Computed values

formula, symmetry, system, theory, remark, principal ²⁹Si hyperfine value (smallest in size) [MHz], principal ²⁹Si hyperfine value (middle in size) [MHz], principal ²⁹Si hyperfine value (largest in size) [MHz]
4H-SiC, P63mc, "Si on C's site next to interstitial H, 4H polytype, charge 0, spin 1/2, on the hexagonal site of C, about Cs symmetry, nucleus: Si with 4 C at 1.87 to 1.89 Å, 6.48 Å from the atom with the most spin", HSE06, this charge is never the stable one; the isotropic part lacks core polarization, -17.6, -17.9, -22.2
diamond cubic Si, Fd-3m, "Ge on Si's site next to interstitial Fe, charge +1, spin 3/2, about Cs symmetry, nucleus: Si with 4 Si at 2.33 to 2.39 Å and 1 Fe at 2.47 Å, 2.47 Å from the atom with the most spin", HSE06, the isotropic part lacks core polarization, 4.10, 4.20, 7.04
β-trisilicon tetranitride, #176, "Ti(Si) defect, charge -1, spin 1/2, about Cs symmetry, nucleus: Si with 4 N at 1.67 to 1.76 Å, 2.97 Å from the atom with the most spin", HSE06, the isotropic part lacks core polarization, -25.9, -26.6, -29.2
quartz (silicon(IV) oxide), #154, "F(O)-F(O) complex, charge -1, spin 1/2, about C1 symmetry, nucleus: Si with 1 F at 1.65 Å, 2 O at 1.70 Å and 1 Si at 2.35 Å, part of the defect and with the most spin", HSE06, this charge is never the stable one; the isotropic part lacks core polarization, -537, -549, -667